Q: What does HSEsol give for Cl2 F1 Pb1 (I4/mmm, No. 139) (remark: doubtful: it includes the strain energy of another functional's geometry)?
A: The PbF3–PbCl3 mixing energy (Fm-3m endmembers as reference) is -7.741 meV/atom.

Task: estimate the SevenNet-l3i5+D3(BJ) (machine-learned potential) result for a sheet of Sc2CF2 (R-3m) (3 layers).
Answer: energy of cleavage 0.69 J m-2